DFT results

Formula & Symmetry & Functional & Result \\
\hline
tetragonal LiY4Se5 & I4/m & r²SCAN & average net Bader charge per Li atom 0.91 e; average net Bader charge per Y atom 1.75 e; average net Bader charge per Se atom -1.58 e \\
Y4GeBiTe2 & P2/m & r2SCAN+rVV10 & absorption cross section per unit volume of a small sphere in water from 400 to 700 nm 13 μm²/μm³; absorption cross section per unit volume of a small sphere in water from 700 to 1350 nm 4.0 μm²/μm³ \\